Ag2O3 (space group Fdd2), +2% biaxial strain in the (100) plane, other dimensions held by GW (G0W0@HSE06) → calculated min. direct gap 1.897 eV
Ga3AlAs3Sb (space group R3m), -1.2% biaxial strain in the (0001) plane by HSE06 → calculated min. direct gap 0.719 eV, energy relative to the unstrained structure 3.718 meV per atom, avg. in-plane stress (+ = tension) -1.993 GPa
Sr2MgH6 (space group P-3m1) by WC → calculated min. direct gap 2.982 eV
ordered AlP0.8Sb0.2 (space group R3m) by MN12-SX → calculated min. direct gap 1.470 eV
Au2InGaSe2Te2 (space group C2) by HSE06 → calculated min. direct gap 0.181 eV
Li2CdSiS3Te (space group Cm) by B3LYP → calculated min. direct gap 3.259 eV
AgP2BiSe6, ultrathin sheet by HSE06@PBE → calculated min. direct gap 2.491 eV
AuGaCl4 (space group I-4) by GW (G0W0@r2SCAN) → calculated min. direct gap 4.340 eV
Ca2LaBiO6 (space group R-3) by DSH → calculated min. direct gap 5.171 eV
C6H8Cl2N2Pd (space group P2/c) by r2SCAN+rVV10 → calculated min. direct gap 1.637 eV
CdGeP2 chalcopyrite, +4.5% biaxial strain in the (001) plane by HSE06 → calculated min. direct gap 1.316 eV, energy relative to the unstrained structure 25.77 meV per atom, avg. in-plane stress (+ = tension) 3.913 GPa [experiment: unstrained CdGeP2 (I-42d): band gap 1.8 eV (0 K)]
Ga2Al2BAs5 (space group R3m), -3.6% uniaxial strain along [0001], other dimensions held by HSE06 → calculated min. direct gap 0.938 eV, energy relative to the unstrained structure 16.14 meV per atom, applied uniaxial stress (σ > 0 for tension) -6.981 GPa
BaAl2HfO6 (space group R32) by GW (G0W0@r2SCAN) → calculated min. direct gap 5.120 eV
ordered SnSe0.5Te0.5, ultrathin sheet, -1% biaxial strain in its plane by HSE12s → calculated min. direct gap 1.131 eV, hole effective mass (harmonic mean over directions) 0.152 m0
MgBePbSiAs4 (space group C2) by r²SCAN → calculated min. direct gap 0.416 eV
NbF5 (space group P4/n), at 4.5 GPa by HSE06+D3 → calculated min. direct gap 7.092 eV